Relaxed structures from a DFT study of Mo on Si's site at the Frank partial of interstitial type in Si (Fd-3m)

They can include metastable forms and reference structures, such as a clean host or a free molecule. Learned potentials proposed many of the starting structures, and made any amorphous part.

The defect in the dipole's cell (MoSi623), relaxed in r2SCAN:
624
Lattice="20.0514 -20.3168 -0.0005 20.2121 20.3168 -0.0013 0 0 15.3992" pbc="T T T"
Si 25.358 -12.396 0.015
Si 25.374 -10.053 0.049
Si 18.651 -9.759 0.017
Si 14.127 -9.153 0.005
Si 20.901 -9.012 0.033
Si 14.143 -6.764 0.041
Si 25.572 6.794 0.033
Si 18.802 9.019 0.033
Si 25.585 9.187 -0.002
Si 21.05 9.771 0.013
Si 14.335 12.396 0.019
Si 27.659 -9.528 0.089
Si 27.653 -7.146 0.1
Si 20.93 -6.661 0.067
Si 29.912 -6.563 0.105
Si 23.21 -5.977 0.082
Si 16.378 -5.894 0.062
Si 29.93 -4.163 0.141
Si 23.261 -3.603 0.111
Si 16.394 -3.515 0.11
Si 25.552 -2.916 0.125
Si 11.804 -2.811 0.118
Si 18.674 -2.737 0.114
Si 21.057 2.748 0.109
Si 27.986 2.906 0.067
Si 23.337 3.527 0.096
Si 16.46 3.602 0.128
Si 23.341 5.909 0.053
Si 16.501 5.978 0.09
Si 9.779 6.557 0.124
Si 18.781 6.668 0.068
Si 12.044 7.138 0.109
Si 12.04 9.52 0.091
Si 14.324 10.053 0.052
Si 25.776 -0.509 0.151
Si 18.734 -0.366 0.176
Si 21.017 0.376 0.166
Si 14.172 2.893 0.159
Si 9.759 4.161 0.171
Si 14.183 0.472 0.272
Si 11.92 -0.294 0.424
Mo 28.172 0.385 0.419
Si 8.295 -1.336 1.474
Si 6.007 -1.134 1.601
Si 33.641 1.154 1.643
Si 31.336 1.381 1.619
Si 33.688 -1.112 1.678
Si 5.947 1.127 1.659
Si 3.836 1.955 1.746
Si 22.076 18.351 1.739
Si 19.731 -19.147 1.763
Si 17.554 -15.996 1.847
Si 6.385 -4.763 1.842
Si 8.505 -3.631 1.84
Si 35.808 -1.938 1.753
Si 37.794 1.979 1.751
Si 22.126 16.01 1.837
Si 19.927 19.159 1.761
Si 24.116 -16.063 1.872
Si 19.75 -15.205 1.861
Si 26.443 -13.254 1.94
Si 13.086 -13.196 1.878
Si 19.754 -12.873 1.9
Si 15.269 -12.225 1.896
Si 21.989 -12.146 1.918
Si 15.28 -9.868 1.928
Si 10.814 -9.564 1.895
Si 17.509 -9.014 1.945
Si 10.86 -7.187 1.89
Si 33.324 -4.738 1.906
Si 35.615 -4.242 1.875
Si 31.185 3.69 1.87
Si 6.361 4.738 1.897
Si 33.312 4.794 1.857
Si 28.85 7.232 1.893
Si 22.2 9.03 1.939
Si 28.891 9.607 1.895
Si 24.426 9.894 1.92
Si 17.705 12.154 1.918
Si 24.432 12.251 1.886
Si 19.938 12.885 1.896
Si 26.615 13.229 1.866
Si 13.251 13.253 1.944
Si 19.932 15.216 1.857
Si 28.742 -10.445 2.019
Si 22.013 -9.811 1.956
Si 24.289 -9.185 1.976
Si 30.999 -7.494 2.022
Si 24.315 -6.821 2.007
Si 17.53 -6.651 1.982
Si 26.596 -6.206 2.03
Si 12.983 -6.028 1.97
Si 19.794 -5.876 1.996
Si 12.974 -3.592 2.032
Si 19.835 -3.511 2.031
Si 22.13 -2.782 2.037
Si 15.236 -2.735 2.042
Si 24.517 2.746 2.013
Si 19.899 3.527 2.03
Si 26.764 3.626 1.999
Si 19.926 5.891 1.994
Si 26.733 6.064 1.963
Si 13.111 6.204 2.037
Si 22.188 6.667 1.974
Si 15.392 6.824 2.012
Si 8.696 7.493 2.033
Si 15.412 9.187 1.978
Si 17.687 9.818 1.955
Si 10.956 10.441 2.017
Si 26.638 -3.8 2.055
Si 28.917 -3.179 2.117
Si 22.224 -0.405 2.061
Si 24.544 0.343 2.062
Si 17.588 0.421 2.107
Si 17.609 2.797 2.053
Si 10.794 3.154 2.131
Si 13.074 3.797 2.074
Si 15.318 -0.34 2.167
Si 10.876 0.717 2.425
Si 28.951 -0.745 2.485
Si 8.822 -0.067 3.337
Si 5.027 -1.923 3.549
Si 30.928 0.042 3.487
Si 7.145 1.596 3.58
Si 34.637 1.941 3.584
Si 20.745 -18.344 3.693
Si 32.602 -1.597 3.654
Si 2.871 -1.157 3.655
Si 36.821 -1.144 3.679
Si 2.833 1.155 3.671
Si 36.793 1.17 3.668
Si 18.911 18.357 3.689
Si 20.827 -16.002 3.782
Si 23.045 -15.265 3.8
Si 16.467 -15.227 3.78
Si 23.079 -12.951 3.84
Si 16.434 -12.905 3.816
Si 18.646 -12.098 3.83
Si 11.96 -10.224 3.822
Si 9.71 -6.534 3.804
Si 5.18 -4.212 3.757
Si 9.729 -4.145 3.789
Si 32.256 -3.878 3.833
Si 7.444 3.88 3.819
Si 29.964 4.191 3.811
Si 34.511 4.233 3.773
Si 29.99 6.577 3.815
Si 32.128 7.729 3.806
Si 25.584 9.189 3.849
Si 27.743 10.261 3.82
Si 21.051 12.112 3.824
Si 27.786 12.624 3.797
Si 23.263 12.925 3.806
Si 16.614 12.959 3.839
Si 23.224 15.246 3.767
Si 16.64 15.274 3.8
Si 18.855 16.013 3.778
Si 25.359 -12.395 3.865
Si 25.376 -10.052 3.899
Si 18.654 -9.757 3.867
Si 27.661 -9.525 3.941
Si 14.122 -9.16 3.856
Si 20.903 -9.008 3.883
Si 14.141 -6.768 3.891
Si 20.931 -6.657 3.918
Si 23.211 -5.968 3.933
Si 16.377 -5.896 3.911
Si 23.344 3.523 3.932
Si 23.343 5.907 3.899
Si 16.501 5.977 3.938
Si 18.78 6.668 3.915
Si 25.571 6.797 3.883
Si 18.802 9.019 3.881
Si 12.04 9.521 3.939
Si 21.05 9.771 3.86
Si 14.325 10.051 3.902
Si 14.337 12.395 3.868
Si 27.66 -7.143 3.952
Si 29.926 -6.568 3.968
Si 29.945 -4.174 4.014
Si 23.263 -3.59 3.964
Si 16.395 -3.515 3.957
Si 25.55 -2.879 3.984
Si 11.804 -2.811 3.967
Si 18.677 -2.736 3.959
Si 18.752 -0.364 4.009
Si 21.046 0.375 3.987
Si 21.062 2.748 3.952
Si 27.904 2.843 3.955
Si 14.172 2.892 4.006
Si 16.46 3.601 3.975
Si 9.758 4.161 4.021
Si 9.779 6.557 3.973
Si 12.044 7.139 3.958
Si 25.568 -0.453 4.076
Si 14.181 0.471 4.117
Si 11.918 -0.295 4.271
Si 27.823 0.326 4.26
Si 8.291 -1.336 5.325
Si 31.418 1.356 5.417
Si 6.002 -1.134 5.453
Si 5.942 1.126 5.511
Si 33.699 1.149 5.51
Si 19.732 -19.147 5.616
Si 35.871 -1.951 5.63
Si 33.773 -1.112 5.582
Si 3.829 1.954 5.6
Si 37.795 1.979 5.608
Si 22.074 18.352 5.589
Si 19.925 19.159 5.613
Si 24.114 -16.064 5.722
Si 17.558 -15.996 5.7
Si 19.754 -15.205 5.713
Si 13.085 -13.203 5.727
Si 15.268 -12.229 5.745
Si 10.812 -9.568 5.745
Si 10.86 -7.19 5.739
Si 6.384 -4.761 5.693
Si 35.629 -4.25 5.728
Si 8.504 -3.63 5.691
Si 31.193 3.66 5.705
Si 6.36 4.737 5.747
Si 33.31 4.787 5.707
Si 28.839 7.226 5.746
Si 28.888 9.603 5.745
Si 24.43 12.254 5.735
Si 19.939 12.884 5.746
Si 26.613 13.231 5.717
Si 19.934 15.216 5.707
Si 22.127 16.011 5.687
Si 26.442 -13.255 5.789
Si 19.755 -12.874 5.751
Si 21.99 -12.146 5.768
Si 15.277 -9.872 5.778
Si 22.013 -9.81 5.805
Si 24.289 -9.184 5.825
Si 17.506 -9.017 5.795
Si 17.525 -6.655 5.832
Si 12.983 -6.029 5.819
Si 19.788 -5.881 5.845
Si 33.335 -4.741 5.755
Si 19.924 5.891 5.841
Si 26.722 6.056 5.814
Si 22.186 6.667 5.819
Si 22.198 9.031 5.787
Si 15.414 9.185 5.828
Si 17.688 9.817 5.804
Si 24.423 9.897 5.769
Si 17.706 12.153 5.767
Si 13.257 13.251 5.796
Si 28.743 -10.447 5.869
Si 31.006 -7.503 5.877
Si 24.313 -6.82 5.855
Si 26.593 -6.202 5.877
Si 26.632 -3.792 5.903
Si 12.974 -3.593 5.88
Si 19.824 -3.517 5.881
Si 22.112 -2.786 5.89
Si 15.236 -2.736 5.889
Si 22.148 -0.409 5.939
Si 17.59 0.42 5.942
Si 24.48 2.749 5.876
Si 17.607 2.797 5.899
Si 19.896 3.526 5.873
Si 26.734 3.617 5.868
Si 13.076 3.796 5.922
Si 13.113 6.203 5.886
Si 15.393 6.822 5.861
Si 8.696 7.491 5.883
Si 10.959 10.436 5.869
Si 28.909 -3.146 5.961
Si 15.319 -0.341 6.009
Si 24.417 0.351 5.972
Si 10.796 3.153 5.98
Si 28.834 -0.703 6.262
Si 10.879 0.716 6.273
Si 8.824 -0.066 7.185
Si 30.857 0.069 7.255
Si 5.02 -1.922 7.401
Si 7.147 1.595 7.428
Si 32.537 -1.589 7.477
Si 2.861 -1.158 7.511
Si 2.825 1.155 7.527
Si 36.804 1.17 7.534
Si 34.653 1.942 7.457
Si 20.735 -18.346 7.553
Si 20.826 -16.004 7.635
Si 16.466 -15.228 7.632
Si 5.178 -4.21 7.608
Si 9.73 -4.145 7.638
Si 36.851 -1.143 7.555
Si 29.967 4.171 7.648
Si 34.51 4.234 7.625
Si 27.786 12.622 7.647
Si 23.222 15.247 7.619
Si 18.86 16.011 7.631
Si 18.933 18.354 7.556
Si 23.044 -15.267 7.651
Si 23.077 -12.953 7.69
Si 16.433 -12.906 7.666
Si 25.358 -12.397 7.715
Si 18.645 -12.1 7.68
Si 11.958 -10.229 7.671
Si 25.374 -10.054 7.748
Si 18.652 -9.759 7.716
Si 14.12 -9.163 7.705
Si 20.9 -9.011 7.733
Si 14.138 -6.771 7.74
Si 9.71 -6.535 7.653
Si 32.252 -3.879 7.673
Si 7.445 3.879 7.668
Si 29.99 6.563 7.658
Si 25.561 6.799 7.73
Si 32.125 7.723 7.653
Si 18.802 9.018 7.732
Si 25.58 9.19 7.697
Si 21.049 9.77 7.711
Si 27.741 10.258 7.669
Si 21.05 12.112 7.675
Si 14.342 12.392 7.719
Si 23.261 12.926 7.656
Si 16.619 12.955 7.693
Si 16.646 15.268 7.655
Si 27.659 -9.527 7.788
Si 27.656 -7.144 7.797
Si 20.926 -6.66 7.767
Si 29.92 -6.564 7.811
Si 23.204 -5.973 7.782
Si 16.373 -5.899 7.761
Si 29.939 -4.166 7.847
Si 23.247 -3.597 7.814
Si 16.388 -3.519 7.807
Si 25.532 -2.888 7.834
Si 11.805 -2.812 7.816
Si 18.666 -2.739 7.81
Si 20.983 0.378 7.848
Si 21.039 2.75 7.806
Si 27.896 2.833 7.805
Si 23.315 3.534 7.79
Si 16.462 3.6 7.825
Si 23.331 5.915 7.751
Si 16.502 5.976 7.788
Si 9.78 6.555 7.822
Si 18.781 6.666 7.766
Si 12.045 7.134 7.808
Si 12.043 9.514 7.789
Si 14.327 10.049 7.752
Si 25.523 -0.464 7.935
Si 18.713 -0.367 7.866
Si 14.174 2.892 7.856
Si 9.759 4.159 7.87
Si 14.187 0.471 7.966
Si 11.923 -0.295 8.12
Si 27.78 0.31 8.095
Si 8.295 -1.336 9.172
Si 31.36 1.342 9.247
Si 6.007 -1.134 9.301
Si 33.649 1.144 9.349
Si 33.72 -1.117 9.414
Si 5.946 1.126 9.359
Si 3.834 1.954 9.448
Si 19.722 -19.148 9.482
Si 6.385 -4.76 9.541
Si 8.505 -3.63 9.539
Si 35.831 -1.946 9.471
Si 37.782 1.975 9.481
Si 22.127 16.01 9.541
Si 22.073 18.352 9.452
Si 19.922 19.158 9.485
Si 24.116 -16.064 9.572
Si 17.554 -15.998 9.553
Si 19.75 -15.207 9.564
Si 26.442 -13.256 9.639
Si 13.081 -13.207 9.576
Si 19.752 -12.876 9.601
Si 15.264 -12.232 9.594
Si 21.987 -12.149 9.618
Si 15.275 -9.874 9.627
Si 10.811 -9.57 9.594
Si 17.503 -9.02 9.644
Si 10.859 -7.191 9.588
Si 33.333 -4.741 9.598
Si 35.625 -4.249 9.575
Si 31.185 3.65 9.551
Si 6.361 4.736 9.596
Si 33.304 4.783 9.556
Si 28.842 7.216 9.592
Si 22.197 9.032 9.64
Si 28.889 9.596 9.591
Si 24.422 9.898 9.618
Si 17.706 12.152 9.621
Si 24.43 12.254 9.584
Si 19.939 12.884 9.599
Si 26.613 13.232 9.565
Si 13.255 13.25 9.641
Si 19.934 15.215 9.561
Si 28.743 -10.45 9.715
Si 22.01 -9.814 9.654
Si 24.285 -9.189 9.674
Si 31.006 -7.51 9.715
Si 24.306 -6.826 9.703
Si 17.521 -6.658 9.682
Si 26.587 -6.213 9.723
Si 12.982 -6.03 9.669
Si 19.783 -5.885 9.695
Si 26.618 -3.807 9.747
Si 12.973 -3.593 9.731
Si 19.814 -3.521 9.732
Si 22.099 -2.791 9.74
Si 15.235 -2.736 9.741
Si 24.461 2.753 9.722
Si 19.893 3.528 9.733
Si 26.715 3.626 9.706
Si 19.922 5.892 9.695
Si 26.716 6.061 9.657
Si 13.113 6.202 9.737
Si 22.183 6.668 9.677
Si 15.394 6.822 9.712
Si 8.696 7.489 9.732
Si 15.414 9.186 9.68
Si 17.688 9.816 9.656
Si 10.959 10.431 9.714
Si 28.893 -3.165 9.796
Si 22.102 -0.414 9.781
Si 17.582 0.42 9.807
Si 24.351 0.356 9.804
Si 17.605 2.797 9.755
Si 10.796 3.153 9.83
Si 13.076 3.795 9.773
Si 15.314 -0.341 9.867
Si 28.808 -0.723 10.079
Si 10.881 0.716 10.122
Si 8.826 -0.067 11.034
Si 30.811 0.057 11.108
Si 5.032 -1.924 11.25
Si 32.505 -1.591 11.327
Si 7.15 1.595 11.277
Si 34.576 1.924 11.322
Si 20.748 -18.344 11.401
Si 2.877 -1.158 11.36
Si 36.791 -1.147 11.415
Si 2.836 1.155 11.375
Si 36.747 1.167 11.393
Si 18.889 18.357 11.411
Si 20.828 -16.003 11.484
Si 23.045 -15.266 11.5
Si 16.456 -15.234 11.481
Si 23.077 -12.953 11.54
Si 16.427 -12.911 11.515
Si 18.641 -12.104 11.529
Si 11.958 -10.228 11.52
Si 9.71 -6.534 11.502
Si 5.181 -4.213 11.459
Si 9.73 -4.145 11.487
Si 32.248 -3.886 11.516
Si 7.446 3.88 11.518
Si 29.964 4.162 11.494
Si 34.498 4.223 11.476
Si 29.992 6.559 11.508
Si 32.124 7.724 11.501
Si 25.58 9.194 11.545
Si 27.742 10.26 11.514
Si 21.052 12.112 11.526
Si 27.786 12.624 11.493
Si 23.263 12.924 11.508
Si 16.613 12.958 11.543
Si 23.224 15.245 11.47
Si 16.638 15.273 11.506
Si 18.853 16.012 11.482
Si 25.357 -12.399 11.564
Si 25.373 -10.057 11.596
Si 18.649 -9.763 11.566
Si 27.658 -9.535 11.636
Si 14.119 -9.163 11.554
Si 20.897 -9.015 11.582
Si 27.655 -7.156 11.642
Si 14.139 -6.771 11.591
Si 20.921 -6.665 11.617
Si 29.92 -6.588 11.649
Si 23.199 -5.979 11.63
Si 16.374 -5.899 11.611
Si 27.87 2.849 11.637
Si 23.336 5.911 11.606
Si 16.501 5.977 11.64
Si 18.78 6.667 11.619
Si 25.562 6.804 11.578
Si 18.802 9.019 11.584
Si 12.041 9.518 11.64
Si 21.049 9.771 11.563
Si 14.324 10.052 11.602
Si 14.336 12.396 11.57
Si 29.939 -4.2 11.664
Si 23.238 -3.605 11.662
Si 16.389 -3.518 11.659
Si 25.52 -2.901 11.674
Si 11.804 -2.811 11.667
Si 18.668 -2.739 11.664
Si 25.439 -0.48 11.743
Si 18.723 -0.366 11.727
Si 21.001 0.376 11.72
Si 21.049 2.749 11.662
Si 14.172 2.892 11.708
Si 23.329 3.527 11.657
Si 16.46 3.601 11.678
Si 9.76 4.16 11.72
Si 9.78 6.556 11.672
Si 12.045 7.137 11.658
Si 27.652 0.332 11.818
Si 14.183 0.471 11.821
Si 11.92 -0.295 11.973
Si 8.299 -1.336 13.023
Si 6.011 -1.135 13.152
Si 5.951 1.126 13.209
Si 33.56 1.135 13.227
Si 31.242 1.274 13.174
Si 19.725 -19.148 13.318
Si 35.761 -1.936 13.34
Si 33.625 -1.122 13.306
Si 3.84 1.955 13.297
Si 37.785 1.977 13.31
Si 22.077 18.351 13.291
Si 19.928 19.158 13.316
Si 24.117 -16.063 13.422
Si 17.554 -15.997 13.399
Si 19.751 -15.206 13.412
Si 13.075 -13.214 13.423
Si 15.261 -12.236 13.442
Si 10.813 -9.564 13.442
Si 10.859 -7.187 13.437
Si 6.386 -4.763 13.392
Si 35.613 -4.245 13.427
Si 8.506 -3.631 13.39
Si 31.161 3.617 13.408
Si 6.362 4.737 13.446
Si 33.285 4.77 13.401
Si 28.848 7.23 13.438
Si 28.889 9.606 13.437
Si 24.432 12.251 13.436
Si 19.939 12.884 13.447
Si 26.616 13.229 13.416
Si 19.932 15.216 13.409
Si 22.126 16.009 13.389
Si 26.443 -13.255 13.489
Si 19.753 -12.874 13.45
Si 21.988 -12.147 13.468
Si 15.274 -9.876 13.476
Si 22.012 -9.811 13.504
Si 24.29 -9.187 13.523
Si 17.503 -9.02 13.494
Si 17.523 -6.657 13.532
Si 12.983 -6.028 13.519
Si 19.786 -5.883 13.546
Si 33.322 -4.735 13.453
Si 19.924 5.891 13.546
Si 26.723 6.073 13.502
Si 22.186 6.669 13.527
Si 22.199 9.032 13.49
Si 15.413 9.187 13.529
Si 17.687 9.818 13.506
Si 24.426 9.894 13.47
Si 17.705 12.154 13.47
Si 13.248 13.255 13.494
Si 28.742 -10.448 13.567
Si 30.998 -7.503 13.572
Si 24.311 -6.823 13.551
Si 26.597 -6.22 13.567
Si 26.626 -3.811 13.588
Si 12.973 -3.592 13.581
Si 19.822 -3.519 13.583
Si 28.925 -3.183 13.598
Si 22.111 -2.79 13.595
Si 15.236 -2.735 13.592
Si 24.497 2.734 13.584
Si 17.606 2.797 13.605
Si 19.895 3.527 13.584
Si 26.742 3.64 13.565
Si 13.075 3.797 13.624
Si 13.112 6.204 13.587
Si 15.393 6.823 13.562
Si 8.696 7.49 13.582
Si 10.956 10.435 13.567
Si 22.155 -0.412 13.65
Si 15.315 -0.34 13.718
Si 24.436 0.326 13.707
Si 17.585 0.421 13.661
Si 10.795 3.154 13.68
Si 28.503 -0.763 13.793
Si 10.88 0.717 13.974
Si 8.827 -0.067 14.886
Si 5.029 -1.924 15.098
Si 30.585 0.091 15.114
Si 7.151 1.596 15.129
Si 34.608 1.939 15.133
Si 20.747 -18.344 15.242
Si 32.368 -1.565 15.216
Si 2.873 -1.158 15.205
Si 36.821 -1.144 15.234
Si 2.835 1.155 15.22
Si 36.771 1.169 15.223
Si 18.91 18.355 15.242
Si 20.828 -16.002 15.332
Si 23.046 -15.265 15.349
Si 16.457 -15.229 15.327
Si 5.181 -4.213 15.307
Si 9.73 -4.145 15.338
Si 34.498 4.232 15.316
Si 27.788 12.621 15.345
Si 23.224 15.245 15.318
Si 18.852 16.012 15.329
Si 23.078 -12.952 15.39
Si 16.428 -12.907 15.364
Si 18.642 -12.1 15.379
Si 11.967 -10.209 15.37
Si 9.711 -6.535 15.353
Si 32.243 -3.877 15.381
Si 7.446 3.88 15.368
Si 29.999 4.258 15.351
Si 30.02 6.618 15.357
Si 32.144 7.753 15.352
Si 27.745 10.257 15.366
Si 21.052 12.112 15.375
Si 23.263 12.924 15.357
Si 16.612 12.959 15.391
Si 16.636 15.274 15.353
